Simulation summary

According to ωB97X-D3(BJ), gaseous Pt(C2Me2)(CO)2⁺ (doublet, cation of: (2-butyne)dicarbonylplatinum) has a shortest centre–ligand Pt–C bond distance of 1.966 angstrom, a longest center-to-ligand Pt–C distance of 2.038 angstrom, an angle between two Pt–C bonds of 102 deg and a C-Pt-C2Me2 angle of 129 degrees.